First-principles data

* Nb6IrAu (P-4m2, tetragonal), SL with (m, n) = (2, 2): PBE ΔH_f -0.28 eV per atom
* Th2N2BrCl (P4mm, tetragonal), SL with (m, n) = (1, 1): PET-MAD-S 1.6 (machine-learned potential) ΔH_f -2.39 eV per atom
* CaMgCd2Cl8 (P2/m, monoclinic), SL with (m, n) = (1, 1): PBE+D3 ΔH_f -1.70 eV per atom
* Ti2PdPtGeSi (P-4m2, tetragonal), SL with (m, n) = (2, 2): revTPSS ΔH_f -0.74 eV per atom
* Ru2ZnGe (P4/mmm, tetragonal): PBEsol ΔH_f -0.13 eV per atom
* ScGaAlBP4 (Pm, monoclinic), SL with (m, n) = (1, 1): PBE ΔH_f -0.42 eV per atom
* Hg2MgZnS4 (P3m1, trigonal), SL with (m, n) = (2, 2): optB88-vdW (remark: doubtful: it includes the strain energy of another functional's geometry) ΔH_f -0.70 eV per atom
* Hf3Ta3Ti2 (Pmmm, orthorhombic), SL with (m, n) = (1, 1): rSCAN (remark: doubtful: it includes the strain energy of another functional's geometry) ΔH_f 0.16 eV per atom
* Ga2AlInO6 (Pm, monoclinic), SL with (m, n) = (2, 2): PBEsol ΔH_f -2.10 eV per atom
* α-ZrSi (Pnma): PBEsol ΔH_f -1.03 eV per atom; vs lab value: formation enthalpy = -37 kcal/mol (FeB type, 298 K)
* SrBaHf2O6 (P4/mmm, tetragonal): LDA ΔH_f -3.80 eV per atom
* FeZnSb2 (P-3m1): r2SCAN (remark: doubtful: it includes the strain energy of another functional's geometry) ΔH_f 0.14 eV per atom
* TaSiC2 (P6_3mc, hexagonal): PET-OMAD-S (machine-learned potential) ΔH_f 0.08 eV per atom
* Ta2NbCrP4 (Pmn21), 2 + 2 superlattice: PBEsol (remark: doubtful: it includes the strain energy of another functional's geometry) ΔH_f -0.87 eV per atom
* NbWS4 (P-6m2, hexagonal): PBE+D3(BJ) ΔH_f -1.04 eV per atom
* SnSi2GeO8 (P-4m2, tetragonal), SL with (m, n) = (2, 2): SevenNet-l3i5 (machine-learned potential) ΔH_f -2.05 eV per atom